Task: estimate the r²SCAN+rVV10 result for the reaction Si-CH3 + HBr → Si-Br + CH4 of one molecule with one Si-CH3 bond in amorphous organosilicate dielectric (SiCOH) averaging 0.33 methyl groups per silicon atom (simulated as Si30C10O55H30) (prior to the molecule's approach to one 1.83 Å bond taken as typical, where the attacked silicon bonds to 3 O and 1 C and the departing carbon to 3 H and 1 Si, making angles of 109°, 111° and 112° with the bond) (remark: the glass is a bond-switching model).
Answer: partial charge of the attacked silicon from Bader analysis 3.16 e and net atomic charge of the leaving C from Bader analysis -0.74 e